Computed values

| Crystal | Symmetry | Theory | Result |
|---|---|---|---|
| hafnium zirconium indium boride HfZr$_2$InB | P4/mmm, #123 | r²SCAN | reflectivity at 450 nm 63 %; reflectivity at 550 nm 49 %; reflectivity at 633 nm 48 %; reflectivity at 650 nm 48 % |
| corundum-type Co$_2$O$_3$ | - | r2SCAN+SOC | spin splitting of the valence band 0.00 meV; linear-in-k valence-band spin-splitting parameter 0.00 eV Å; spin splitting Δ$_{CB}$ 0.00 meV; SOC-induced spin-splitting parameter α (conduction band) 0.00 eV Å |
| intermetallic Sc$_2$RhZn$_3$ | R-3m, #166 | r²SCAN | plasma frequency 4.51 eV; root mean square (RMS) electron velocity on the Fermi surface 4.20 ×10⁵ m/s; interconnect figure of merit ρλ 10.8 ×10⁻¹⁶ Ω m²; lowest plasma frequency ω$_p$ 4.16 eV; maximum plasma energy ħω_p 4.67 eV; product of resistivity and electron mean free path along the most favourable axis 10.3 ×10⁻¹⁶ Ω m² |
| C$_{10}$H$_6$O$_4$N$_4$ | Fmmm, #69 | r2SCAN+rVV10 | ΔE$_f$ -0.31 eV per atom |